DFT results

The Na-N pair (NaZn–NO) in wurtzite zinc oxide in No. 186 (+2 charge state, S = 1, near-C1 symmetry) was studied in HSE06 (remark: such values missed their lab check; not corrected for spin contamination; values under 150 MHz may be the supercell's), where its ZFS parameter D (spin-spin only) equals 34119 MHz and its magnitude of the spin-spin contribution to the fine-structure parameter E equals 34 MHz.

A Mg-vacancy complex (VC–MgC) in cubic C (carbon) in No. 227 (-1 charge state, S = 3/2, approximate C2h symmetry) was studied in DD-PBE0 on HSE06 geometries (remark: such values missed their lab check; the ground state is unsure; not corrected for spin contamination; values under 150 MHz may be the supercell's), where its ZFS parameter D (spin-spin only) equals 574 MHz and its magnitude of the spin-spin contribution to the fine-structure parameter E equals 10 MHz.

Within PBEsol on HSE06 geometries, Zn substituting for Si (ZnSi) in beta-silicon carbide (3C polytype, 0 charge state, S = 1, approximately C_3v symmetry) (remark: such values missed their lab check; not corrected for spin contamination) is found to have a ZFS parameter D (spin-spin only) of 1577 MHz and a magnitude of the spin-spin contribution to the fine-structure parameter E of 0.00 MHz.